First-principles data

CuSiO3 [Pmma], -2.4% biaxial strain in the (001) plane; mBEEF (remark: not the ground state); net moment 0.20 μB/atom
ordered PbHf0.5Ti0.5O3 [Fm-3m, #225]; HSEsol; calculated smallest direct gap 3.519 eV
Sc2AuIn [P4/mmm]; mBEEF; density of states within about 0.2 eV of the Fermi level 0.578 states/eV per atom; mean Fermi velocity 4.531 10⁵ m/s
ordered Zr0.5Ti1.5Pt2InSb [C2, #5]; HSE06 hybrid DFT; volume 20.1 Å³/atom
gadolinium zirconate [C2/m, #12]; DFT (PBEsol); largest spin moment on one atom 6.778 μB
RbBrI6 [C2/m, #12], in the unit cell of CsBrI6; DD-RSH-CAM; calculated smallest direct gap 2.337 eV
AlB3P4 [R3m, #160]; PET-OMat-S (machine-learned potential); volume 13.7 Å³/atom
RaAs2O6 [P-31m, #162], +0.8% [1-100] uniaxial strain; SOGGA; volume 14.0 Å³/atom
Zn4Ag3CuLi [Imm2, #44], under biaxial strain of +1% in the (010) plane; PET-OMat-S (machine-learned potential); volume 15.5 Å³/atom
ordered RbO2I0.25Cl0.75 [Imm2, #44], +1% [010] uniaxial strain; HSE06 hybrid DFT; calculated smallest direct gap 3.109 eV
InCu6Au [P-6m2, #187]; optB88-vdW (remark: doubtful: it includes the strain energy of another functional's geometry); energy of formation 0.02 eV/atom
GaCu2Fe [P4/mmm, #123]; DFT (PBEsol); bulk modulus 167 GPa